Relaxed structures from a DFT study of interstitial Be at the Ga core of the 30° Shockley partial in GaSb (F-43m)

They can include metastable forms and reference structures, such as a clean host or a free molecule. Learned potentials proposed many of the starting structures, and made any amorphous part.

The defect in the perfect supercell (BeGa288Sb288, charge +1, net moment 1 μB), relaxed in r2SCAN:
577
Lattice="22.5373 -21.2484 0 22.5373 21.2484 0 0 0 17.3492" pbc="T T T"
Sb 22.539 -18.59 0.002
Ga 25.044 -17.706 0.001
Sb 25.041 -15.051 0.001
Sb 17.529 -15.048 0.001
Ga 20.034 -14.164 0.001
Ga 27.545 -14.167 0.001
Sb 12.52 -11.508 0.001
Sb 20.032 -11.509 0.001
Sb 27.543 -11.511 0.001
Ga 15.024 -10.624 0.001
Ga 22.536 -10.624 0.001
Ga 30.045 -10.628 0.002
Sb 15.024 -7.969 0.001
Sb 22.535 -7.969 0.001
Sb 30.04 -7.971 0.002
Ga 10.018 -7.083 0.001
Ga 17.528 -7.084 0.001
Ga 25.037 -7.083 0.001
Ga 32.541 -7.086 0.011
Sb 10.017 -4.428 0.001
Sb 17.528 -4.428 0.001
Sb 25.037 -4.428 0.001
Sb 32.541 -4.431 -0.001
Sb 40.08 -4.432 0.023
Ga 5.013 -3.541 0.002
Ga 12.521 -3.543 0.001
Ga 20.031 -3.543 0.001
Ga 27.538 -3.539 0.003
Ga 35.033 -3.524 0.039
Sb 5.01 -0.886 0.001
Sb 12.521 -0.888 0.001
Sb 20.032 -0.888 0.001
Sb 27.541 -0.884 0.001
Sb 35.056 -0.872 -0.001
Sb 42.575 -0.881 0.005
Ga 0.006 0.004 0.003
Ga 7.515 -0.001 0.001
Ga 15.024 -0.004 0.001
Ga 22.535 -0.002 0.001
Ga 30.042 0.004 0.002
Ga 37.56 0.013 0.012
Sb 7.513 2.654 0.001
Sb 15.024 2.652 0.001
Sb 22.536 2.654 0.001
Sb 30.046 2.659 0.001
Sb 37.561 2.665 0.002
Ga 10.017 3.537 0.001
Ga 17.528 3.535 0.001
Ga 25.039 3.541 0.001
Ga 32.548 3.547 0.003
Ga 40.067 3.546 0.003
Sb 10.015 6.193 0.001
Sb 17.53 6.192 0.003
Sb 25.041 6.196 0.001
Sb 32.552 6.201 0.002
Ga 12.518 7.074 0.002
Ga 20.034 7.075 0.001
Ga 27.544 7.083 0.001
Ga 35.056 7.086 0.002
Sb 12.517 9.732 0.004
Sb 20.037 9.732 0.005
Sb 27.546 9.738 0.001
Ga 15.021 10.609 0.009
Ga 22.541 10.621 0.002
Ga 30.05 10.625 0.001
Sb 15.034 13.267 0.023
Sb 22.544 13.277 0.005
Sb 30.051 13.28 0.001
Ga 17.534 14.162 0.012
Ga 25.048 14.165 0.002
Sb 25.046 16.821 0.003
Ga 20.045 17.715 0.009
Ga 21.287 -17.704 2.171
Sb 28.797 -15.053 2.17
Sb 21.285 -15.05 2.17
Ga 16.276 -14.163 2.17
Ga 23.79 -14.165 2.17
Sb 16.276 -11.509 2.17
Sb 23.788 -11.51 2.17
Sb 31.298 -11.513 2.17
Ga 11.268 -10.623 2.17
Ga 18.78 -10.624 2.17
Ga 26.291 -10.625 2.17
Sb 11.269 -7.968 2.17
Sb 18.78 -7.969 2.17
Sb 26.289 -7.969 2.17
Sb 33.801 -7.973 2.172
Ga 13.773 -7.084 2.17
Ga 21.283 -7.084 2.169
Ga 28.791 -7.083 2.171
Ga 36.301 -7.087 2.179
Sb 6.263 -4.427 2.17
Sb 13.773 -4.428 2.17
Sb 21.282 -4.428 2.169
Sb 28.792 -4.427 2.169
Sb 36.315 -4.432 2.177
Ga 8.767 -3.542 2.17
Ga 16.276 -3.544 2.169
Ga 23.785 -3.542 2.17
Ga 31.294 -3.537 2.173
Ga 38.814 -3.532 2.179
Sb 1.255 -0.884 2.171
Sb 8.765 -0.887 2.17
Sb 16.276 -0.888 2.169
Sb 23.787 -0.886 2.169
Sb 31.297 -0.883 2.169
Sb 38.816 -0.88 2.173
Ga 3.76 0.001 2.17
Ga 11.269 -0.003 2.17
Ga 18.78 -0.004 2.169
Ga 26.289 0.001 2.169
Ga 33.798 0.005 2.173
Ga 41.321 0.006 2.173
Sb 3.758 2.656 2.17
Sb 11.268 2.653 2.17
Sb 18.781 2.652 2.17
Sb 26.291 2.656 2.169
Sb 33.804 2.66 2.169
Sb 41.32 2.66 2.171
Ga 6.262 3.54 2.17
Ga 13.772 3.536 2.169
Ga 21.284 3.537 2.169
Ga 28.793 3.543 2.17
Ga 36.307 3.547 2.172
Sb 13.772 6.192 2.17
Sb 21.286 6.193 2.17
Sb 28.796 6.198 2.17
Sb 36.309 6.201 2.17
Ga 8.763 7.079 2.17
Ga 16.276 7.073 2.171
Ga 23.789 7.081 2.17
Ga 31.299 7.085 2.17
Sb 16.279 9.73 2.173
Sb 23.791 9.737 2.17
Sb 31.301 9.74 2.17
Ga 11.263 10.618 2.172
Ga 18.782 10.618 2.171
Ga 26.295 10.624 2.17
Sb 18.787 13.275 2.176
Sb 26.297 13.279 2.171
Ga 21.29 14.165 2.171
Ga 28.801 14.166 2.17
Sb 21.292 16.821 2.174
Ga 23.797 17.71 2.171
Sb 22.539 -18.591 4.338
Ga 25.044 -17.706 4.338
Sb 25.041 -15.051 4.338
Sb 17.529 -15.049 4.338
Ga 20.033 -14.164 4.338
Ga 27.545 -14.167 4.338
Sb 12.52 -11.508 4.338
Sb 20.032 -11.509 4.338
Sb 27.543 -11.511 4.338
Ga 15.024 -10.624 4.338
Ga 22.536 -10.624 4.338
Ga 30.046 -10.627 4.338
Sb 15.024 -7.969 4.338
Sb 22.534 -7.969 4.338
Sb 30.044 -7.97 4.338
Ga 10.018 -7.083 4.338
Ga 17.528 -7.084 4.338
Ga 25.037 -7.083 4.338
Ga 32.545 -7.083 4.338
Sb 10.018 -4.428 4.338
Sb 17.528 -4.428 4.338
Sb 25.038 -4.428 4.338
Sb 32.549 -4.428 4.338
Sb 40.071 -4.428 4.338
Ga 5.013 -3.541 4.338
Ga 12.521 -3.543 4.338
Ga 20.031 -3.543 4.338
Ga 27.54 -3.54 4.337
Ga 35.048 -3.535 4.337
Sb 5.01 -0.886 4.338
Sb 12.521 -0.888 4.338
Sb 20.032 -0.888 4.338
Sb 27.542 -0.885 4.337
Sb 35.057 -0.882 4.338
Sb 42.574 -0.883 4.338
Ga 0.004 0.003 4.338
Ga 7.515 -0.001 4.338
Ga 15.024 -0.004 4.338
Ga 22.535 -0.002 4.338
Ga 30.044 0.003 4.337
Ga 37.559 0.007 4.338
Sb 7.513 2.654 4.338
Sb 15.024 2.652 4.338
Sb 22.536 2.654 4.338
Sb 30.047 2.658 4.338
Sb 37.562 2.661 4.338
Ga 10.017 3.538 4.338
Ga 17.528 3.535 4.338
Ga 25.039 3.541 4.338
Ga 32.55 3.545 4.338
Ga 40.066 3.546 4.338
Sb 10.015 6.194 4.338
Sb 17.53 6.191 4.338
Sb 25.041 6.196 4.338
Sb 32.552 6.2 4.338
Ga 12.519 7.077 4.338
Ga 20.033 7.077 4.338
Ga 27.544 7.083 4.338
Ga 35.056 7.086 4.338
Sb 12.519 9.733 4.338
Sb 20.036 9.734 4.338
Sb 27.546 9.738 4.338
Ga 15.021 10.617 4.338
Ga 22.539 10.622 4.338
Ga 30.05 10.625 4.338
Sb 15.027 13.275 4.338
Sb 22.541 13.278 4.339
Sb 30.051 13.28 4.338
Ga 17.529 14.165 4.339
Ga 25.046 14.166 4.338
Sb 25.046 16.821 4.339
Ga 20.037 17.711 4.338
Ga 21.287 -17.704 6.506
Sb 28.797 -15.053 6.507
Sb 21.285 -15.05 6.507
Ga 16.276 -14.163 6.507
Ga 23.79 -14.165 6.507
Sb 16.276 -11.509 6.507
Sb 23.788 -11.51 6.507
Sb 31.298 -11.513 6.506
Ga 11.268 -10.623 6.507
Ga 18.78 -10.624 6.507
Ga 26.291 -10.625 6.506
Sb 11.269 -7.968 6.507
Sb 18.78 -7.969 6.507
Sb 26.288 -7.969 6.506
Sb 33.8 -7.973 6.504
Ga 13.773 -7.084 6.507
Ga 21.283 -7.083 6.507
Ga 28.79 -7.083 6.504
Ga 36.301 -7.087 6.497
Sb 6.263 -4.427 6.507
Sb 13.773 -4.428 6.507
Sb 21.283 -4.428 6.506
Sb 28.792 -4.428 6.506
Sb 36.315 -4.432 6.498
Ga 8.767 -3.542 6.507
Ga 16.276 -3.544 6.507
Ga 23.785 -3.542 6.506
Ga 31.293 -3.537 6.502
Ga 38.814 -3.532 6.497
Sb 1.255 -0.884 6.506
Sb 8.765 -0.887 6.507
Sb 16.276 -0.888 6.507
Sb 23.787 -0.886 6.506
Sb 31.297 -0.883 6.506
Sb 38.816 -0.879 6.504
Ga 3.76 0.001 6.507
Ga 11.269 -0.003 6.507
Ga 18.78 -0.004 6.507
Ga 26.289 0.001 6.505
Ga 33.798 0.006 6.502
Ga 41.321 0.006 6.504
Sb 3.757 2.656 6.507
Sb 11.268 2.653 6.507
Sb 18.781 2.652 6.506
Sb 26.291 2.656 6.506
Sb 33.804 2.661 6.506
Sb 41.319 2.66 6.506
Ga 6.262 3.54 6.507
Ga 13.772 3.536 6.506
Ga 21.284 3.538 6.506
Ga 28.794 3.543 6.506
Ga 36.307 3.548 6.504
Sb 13.772 6.192 6.506
Sb 21.286 6.194 6.506
Sb 28.796 6.198 6.506
Sb 36.309 6.201 6.506
Ga 8.763 7.079 6.506
Ga 16.276 7.074 6.505
Ga 23.789 7.08 6.506
Ga 31.299 7.085 6.506
Sb 16.279 9.731 6.503
Sb 23.791 9.736 6.506
Sb 31.301 9.74 6.507
Ga 11.263 10.618 6.503
Ga 18.782 10.618 6.505
Ga 26.295 10.623 6.507
Sb 18.787 13.275 6.502
Sb 26.296 13.279 6.506
Ga 21.29 14.165 6.506
Ga 28.8 14.166 6.507
Sb 21.292 16.821 6.503
Ga 23.796 17.709 6.506
Ga 35.031 -3.522 8.633
Sb 22.539 -18.59 8.675
Ga 25.044 -17.706 8.675
Sb 25.041 -15.051 8.675
Sb 17.529 -15.048 8.675
Ga 20.034 -14.164 8.675
Ga 27.545 -14.167 8.675
Sb 12.52 -11.508 8.676
Sb 20.032 -11.509 8.675
Sb 27.542 -11.511 8.675
Ga 15.024 -10.624 8.675
Ga 22.536 -10.624 8.675
Ga 30.045 -10.627 8.673
Sb 15.024 -7.969 8.676
Sb 22.535 -7.969 8.675
Sb 30.04 -7.971 8.673
Ga 10.018 -7.083 8.676
Ga 17.528 -7.084 8.675
Ga 25.037 -7.083 8.675
Ga 32.541 -7.086 8.665
Sb 10.017 -4.428 8.676
Sb 17.528 -4.428 8.675
Sb 25.037 -4.428 8.674
Sb 32.54 -4.431 8.676
Sb 40.08 -4.433 8.653
Ga 5.013 -3.541 8.675
Ga 12.521 -3.543 8.676
Ga 20.031 -3.543 8.675
Ga 27.538 -3.539 8.673
Sb 5.01 -0.886 8.675
Sb 12.521 -0.888 8.675
Sb 20.032 -0.888 8.675
Sb 27.541 -0.885 8.674
Sb 35.056 -0.872 8.676
Sb 42.574 -0.88 8.672
Ga 0.006 0.004 8.674
Ga 7.514 -0.001 8.676
Ga 15.025 -0.004 8.675
Ga 22.535 -0.001 8.675
Ga 30.042 0.004 8.673
Ga 37.56 0.013 8.665
Sb 7.513 2.654 8.675
Sb 15.024 2.652 8.675
Sb 22.536 2.654 8.675
Sb 30.046 2.659 8.675
Sb 37.561 2.665 8.674
Ga 10.017 3.537 8.675
Ga 17.528 3.535 8.675
Ga 25.039 3.541 8.675
Ga 32.548 3.547 8.673
Ga 40.067 3.546 8.674
Sb 10.015 6.193 8.675
Sb 17.53 6.192 8.673
Sb 25.041 6.196 8.675
Sb 32.552 6.201 8.675
Ga 12.518 7.074 8.674
Ga 20.034 7.076 8.675
Ga 27.544 7.083 8.675
Ga 35.056 7.086 8.675
Sb 12.517 9.732 8.671
Sb 20.037 9.733 8.671
Sb 27.546 9.738 8.675
Ga 15.02 10.609 8.667
Ga 22.541 10.62 8.675
Ga 30.05 10.625 8.675
Sb 15.034 13.268 8.653
Sb 22.543 13.277 8.672
Sb 30.051 13.28 8.676
Ga 17.533 14.161 8.666
Ga 25.047 14.165 8.675
Sb 25.045 16.821 8.674
Ga 20.044 17.715 8.667
Ga 21.29 -17.702 10.843
Sb 28.796 -15.054 10.844
Sb 21.286 -15.048 10.844
Ga 16.277 -14.163 10.844
Ga 23.79 -14.165 10.844
Sb 16.276 -11.508 10.844
Sb 23.788 -11.51 10.844
Sb 31.294 -11.516 10.843
Ga 11.268 -10.623 10.844
Ga 18.781 -10.624 10.844
Ga 26.291 -10.625 10.843
Sb 11.269 -7.968 10.844
Sb 18.78 -7.969 10.844
Sb 26.288 -7.969 10.844
Sb 33.777 -7.98 10.842
Ga 13.773 -7.084 10.844
Ga 21.283 -7.083 10.844
Ga 28.79 -7.083 10.842
Ga 36.282 -7.118 10.802
Sb 6.262 -4.427 10.844
Sb 13.773 -4.428 10.844
Sb 21.283 -4.428 10.844
Sb 28.787 -4.428 10.842
Ga 8.767 -3.542 10.844
Ga 16.276 -3.544 10.844
Ga 23.786 -3.542 10.843
Ga 31.285 -3.534 10.838
Ga 38.838 -3.503 10.802
Sb 1.255 -0.884 10.843
Sb 8.765 -0.887 10.844
Sb 16.276 -0.888 10.844
Sb 23.787 -0.886 10.844
Sb 31.294 -0.881 10.843
Sb 38.815 -0.855 10.842
Ga 3.761 0.001 10.844
Ga 11.27 -0.003 10.844
Ga 18.78 -0.003 10.844
Ga 26.289 0.001 10.843
Ga 33.792 0.013 10.838
Ga 41.328 0.013 10.837
Sb 3.757 2.656 10.844
Sb 11.268 2.653 10.844
Sb 18.781 2.653 10.844
Sb 26.291 2.656 10.843
Sb 33.802 2.665 10.842
Sb 41.321 2.665 10.844
Ga 6.261 3.539 10.844
Ga 13.772 3.535 10.844
Ga 21.284 3.538 10.844
Ga 28.794 3.543 10.843
Ga 36.307 3.548 10.842
Sb 13.771 6.193 10.843
Sb 21.286 6.194 10.843
Sb 28.796 6.198 10.844
Sb 36.309 6.202 10.844
Ga 8.762 7.076 10.843
Ga 16.276 7.07 10.844
Ga 23.79 7.08 10.844
Ga 31.3 7.085 10.844
Sb 16.284 9.731 10.831
Sb 23.792 9.736 10.843
Sb 31.302 9.74 10.844
Ga 11.26 10.611 10.837
Ga 18.789 10.61 10.843
Ga 26.296 10.623 10.844
Sb 18.796 13.269 10.824
Sb 26.297 13.279 10.844
Ga 21.3 14.16 10.843
Ga 28.801 14.166 10.844
Sb 21.294 16.816 10.831
Ga 23.8 17.711 10.844
Sb 36.317 -4.432 10.863
Sb 22.539 -18.589 13.013
Ga 25.044 -17.706 13.013
Sb 25.041 -15.051 13.013
Sb 17.529 -15.047 13.013
Ga 20.034 -14.164 13.013
Ga 27.545 -14.168 13.013
Sb 12.52 -11.508 13.013
Sb 20.032 -11.509 13.013
Sb 27.542 -11.512 13.013
Ga 15.024 -10.624 13.013
Ga 22.536 -10.624 13.013
Ga 30.045 -10.629 13.012
Sb 15.025 -7.969 13.013
Sb 22.535 -7.969 13.013
Sb 30.038 -7.972 13.012
Ga 10.018 -7.083 13.013
Ga 17.528 -7.084 13.013
Ga 25.037 -7.083 13.012
Ga 32.538 -7.086 13.013
Be 37.586 -5.329 13.008
Sb 10.017 -4.428 13.013
Sb 17.528 -4.428 13.013
Sb 25.037 -4.427 13.012
Sb 32.522 -4.432 13.012
Sb 40.057 -4.428 13.013
Ga 5.013 -3.541 13.013
Ga 12.521 -3.543 13.013
Ga 20.031 -3.543 13.012
Ga 27.538 -3.539 13.012
Ga 35.003 -3.503 13.013
Sb 5.01 -0.886 13.013
Sb 12.521 -0.888 13.013
Sb 20.032 -0.888 13.012
Sb 27.54 -0.884 13.012
Sb 35.051 -0.855 13.012
Sb 42.57 -0.87 13.013
Ga 0.01 0.004 13.013
Ga 7.515 -0.002 13.013
Ga 15.025 -0.004 13.013
Ga 22.535 -0.002 13.012
Ga 30.041 0.005 13.012
Ga 37.559 0.016 13.013
Sb 7.512 2.654 13.013
Sb 15.024 2.652 13.013
Sb 22.536 2.654 13.012
Sb 30.046 2.659 13.012
Sb 37.561 2.668 13.013
Ga 10.017 3.537 13.013
Ga 17.528 3.535 13.012
Ga 25.039 3.541 13.012
Ga 32.549 3.546 13.012
Ga 40.068 3.547 13.013
Sb 10.013 6.193 13.013
Sb 17.53 6.192 13.013
Sb 25.041 6.196 13.013
Sb 32.552 6.2 13.013
Ga 12.519 7.071 13.013
Ga 20.034 7.075 13.012
Ga 27.544 7.083 13.013
Ga 35.056 7.085 13.013
Sb 12.506 9.732 13.012
Sb 20.038 9.733 13.013
Sb 27.546 9.738 13.013
Ga 15.025 10.557 13.012
Ga 22.543 10.619 13.013
Ga 30.05 10.625 13.013
Sb 15.023 13.29 13.013
Sb 22.544 13.275 13.013
Sb 30.051 13.28 13.013
Ga 17.578 14.13 13.014
Ga 25.049 14.165 13.013
Sb 25.045 16.82 13.013
Ga 20.097 17.729 13.013
Ga 21.29 -17.703 15.183
Sb 28.796 -15.054 15.181
Sb 21.286 -15.049 15.182
Ga 16.277 -14.163 15.182
Ga 23.79 -14.165 15.182
Sb 16.276 -11.508 15.182
Sb 23.788 -11.51 15.181
Sb 31.294 -11.516 15.182
Ga 11.268 -10.624 15.182
Ga 18.781 -10.624 15.182
Ga 26.291 -10.625 15.182
Sb 11.269 -7.968 15.182
Sb 18.78 -7.969 15.181
Sb 26.288 -7.969 15.181
Sb 33.777 -7.98 15.184
Ga 13.773 -7.084 15.181
Ga 21.283 -7.083 15.181
Ga 28.79 -7.083 15.183
Ga 36.282 -7.119 15.224
Sb 6.262 -4.427 15.182
Sb 13.773 -4.428 15.181
Sb 21.283 -4.428 15.181
Sb 28.787 -4.428 15.182
Sb 36.319 -4.434 15.161
Ga 8.767 -3.542 15.182
Ga 16.276 -3.544 15.181
Ga 23.786 -3.542 15.181
Ga 31.284 -3.534 15.186
Ga 38.838 -3.504 15.224
Sb 1.255 -0.884 15.183
Sb 8.765 -0.887 15.182
Sb 16.276 -0.888 15.181
Sb 23.787 -0.886 15.181
Sb 31.294 -0.881 15.181
Sb 38.815 -0.856 15.185
Ga 3.761 0.001 15.182
Ga 11.27 -0.003 15.181
Ga 18.78 -0.003 15.181
Ga 26.289 0.001 15.181
Ga 33.792 0.013 15.186
Ga 41.328 0.012 15.188
Sb 3.757 2.656 15.182
Sb 11.268 2.653 15.181
Sb 18.78 2.653 15.181
Sb 26.291 2.656 15.181
Sb 33.802 2.665 15.183
Sb 41.321 2.664 15.182
Ga 6.262 3.539 15.182
Ga 13.772 3.535 15.181
Ga 21.284 3.538 15.181
Ga 28.794 3.543 15.181
Ga 36.307 3.548 15.183
Sb 13.771 6.192 15.183
Sb 21.286 6.194 15.182
Sb 28.796 6.198 15.181
Sb 36.309 6.202 15.182
Ga 8.762 7.076 15.182
Ga 16.276 7.069 15.182
Ga 23.79 7.08 15.181
Ga 31.3 7.085 15.182
Sb 16.284 9.73 15.193
Sb 23.792 9.736 15.182
Sb 31.302 9.74 15.182
Ga 11.26 10.61 15.187
Ga 18.79 10.61 15.183
Ga 26.296 10.623 15.182
Sb 18.796 13.268 15.204
Sb 26.297 13.279 15.182
Ga 21.301 14.16 15.183
Ga 28.801 14.166 15.182
Sb 21.294 16.816 15.194
Ga 23.8 17.71 15.182
